First-principles data

compound; symmetry; system; theory; remark; result; observed
Mn4SnSb3; P-6m2; magnetic configuration: parallel; PBEsol; -; "a 3.994 Å; c lattice constant 10.84 Å; ρ 7.803 g/cm3; mean nearest-neighbor separation 2.666 Å"; -
BaAl2SnO6; P4/mmm; -; SevenNet-0 (machine-learned potential); -; "Voigt–Reuss–Hill shear modulus 29.14 GPa; Hill-averaged Young's modulus 82.71 GPa; elastic constant C11 187.1 GPa; elastic constant C12 185.0 GPa; elastic constant C13 128.7 GPa; elastic constant C33 282.7 GPa"; -
Ga2AlBP3Sb; P3m1; -0.75% biaxial strain in the (0001) plane; HSE06; -; D(E) averaged from about 0.2 eV below to about 0.2 eV above EF 0.107 states/eV per atom; -
ordered Mg0.8Zn0.2Se0.2Te0.8; Cm; ε_biax = +2.25% in the (001) plane, all other strains zero; PBEsol+D4; doubtful; mh* (harmonic average over directions) 0.374 m0; -
Ca2ScAsO6; Fm-3m; -; DD-RSH-CAM; -; calculated lowest direct bandgap 7.420 eV; -
LaCoAl6; P4/mmm; -; r2SCAN; -; "a 4.205 Å; c lattice constant 8.377 Å; ρ 4.033 g/cm3; mean nearest-neighbor separation 2.574 Å"; -
NaCu3ZrSe2S2; Cmm2; -; PBEsol; -; average electron effective mass 0.29 m0; -
HfTiPd6; P4/mmm; -; r2SCAN; -; E_f -0.77 eV/atom; -
VBr2Cl; Ama2; -; r2SCAN; -; magnetization M 0.50 μB per atom; -
Sc4RhCo2Hg; R-3m; +2.4% biaxial strain in the (0001) plane, other dimensions held; HSE06; -; calculated bandgap energy 0.00 eV; -
MnP-type PdSi; -; +2.25% strain along [010], no Poisson relaxation; optB88-vdW; -; calculated bandgap energy 0.00 eV; unstrained PdSi (B31, Pnma): band gap 0 eV (a metal, no gap)
Sc5Co4Ga; P4/mmm; +2.4% uniaxial strain along [100], other dimensions held; r2SCAN; -; magnetization M 0.16 μB per atom; -
Hf3PdCoCuAl3; P-6; -; LAK; -; D(E) averaged from about 0.2 eV below to about 0.2 eV above EF 0.327 states/eV per atom; -
Ag3PTe4; P-43m; -; r2SCAN; -; E_f 0.05 eV/atom; -
Ba3RhC3N3; P6_3/m; +1.6% strain along [11-20], no Poisson relaxation; PET-OMat-S (machine-learned potential); -; "E_strained − E_unstrained 1.565 meV/atom; σ_uniaxial (tensile > 0) 1.363 GPa"; -
Au2ScInS4; P222_1; -; r2SCAN; -; mh* (harmonic average over directions) 0.681 m0; -